Simulation summary

At the HSEsol level, a (100) slab of tetragonal In<sub>2</sub>GaP<sub>2</sub>As (I-4m2) (4.1 Å film) shows an electron affinity of 3.61 eV.

At the LDA level, the (100) surface of Ba2SbSnP (P21/m) (7.4 Å film) shows an electron affinity of 2.50 eV.

At the r²SCAN level, a (010) slab of monoclinic RbAuSeS<sub>2</sub> (C2/c) (12.4 Å film) shows an electron affinity of 2.59 eV.

At the r2SCAN+D3(BJ) level, a two-dimensional (2D) nanosheet of monoclinic ScBiSb<sub>2</sub>Se<sub>6</sub> (Cm) (1 layer) (remark: doubtful) shows an electron affinity of 4.34 eV.